First-principles data

ordered CdSe0.4Te0.6 (Cm, no. 8); r2SCAN+D4; theoretical smallest direct gap 0.960 eV